BaAg$_2$TiSe$_3$S (space group P1, no. 1); HSE06; calculated smallest valence-to-conduction band separation at the same k-point 1.34 eV; calculated band gap in the presence of spin-orbit coupling 1.33 eV
C2H6Cl4STe (space group P21/c); HSE06; calculated smallest valence-to-conduction band separation at the same k-point 3.29 eV; calculated band gap in the presence of spin-orbit coupling 3.03 eV; calculated smallest direct gap including spin–orbit coupling (SOC) 3.10 eV
Ca2Mg5Si8O22F2 (space group C2/m); GW (G0W0 from r²SCAN); calculated smallest valence-to-conduction band separation at the same k-point 8.76 eV; QP renormalization factor Z$_{VBM}$ 0.81; quasiparticle renormalization factor Z at the CBM 0.87
La$_3$Cr$_4$AmO$_{12}$ (space group Pm, no. 6); HSE06; calculated smallest valence-to-conduction band separation at the same k-point 3.07 eV
Ba2CoGe2O7 (space group P-421m); HSE06; calculated smallest valence-to-conduction band separation at the same k-point 3.78 eV
Hf$_2$N$_2$Se (space group P$\bar{3}$m1, no. 164); HSE06; calculated smallest valence-to-conduction band separation at the same k-point 2.83 eV; calculated band gap in the presence of spin-orbit coupling 1.28 eV; calculated smallest direct gap including spin–orbit coupling (SOC) 2.84 eV
AgCuO$_2$ (space group P2$_1$/c, no. 14); HSE06; calculated smallest valence-to-conduction band separation at the same k-point 1.37 eV; calculated band gap in the presence of spin-orbit coupling 0.96 eV; calculated smallest direct gap including spin–orbit coupling (SOC) 1.36 eV
CsH$_2$F (space group Pmmn, no. 59); r²SCAN+rVV10; calculated smallest valence-to-conduction band separation at the same k-point 5.38 eV
C10H6BrNO2 (space group P-1); r²SCAN+rVV10; calculated smallest valence-to-conduction band separation at the same k-point 1.90 eV
K3MoF7 (space group Cm); HSE06; calculated smallest valence-to-conduction band separation at the same k-point 3.88 eV
Er$_2$WO$_6$ (space group P2/c, no. 13); HSE06 (remark: 4f levels left out); calculated smallest valence-to-conduction band separation at the same k-point 4.84 eV; calculated band gap in the presence of spin-orbit coupling 4.76 eV; calculated smallest direct gap including spin–orbit coupling (SOC) 4.76 eV
Cu$_6$Se$_2$S (space group C2/m, no. 12); HSE06; calculated smallest valence-to-conduction band separation at the same k-point 0.65 eV; calculated band gap in the presence of spin-orbit coupling 0.48 eV; calculated smallest direct gap including spin–orbit coupling (SOC) 0.66 eV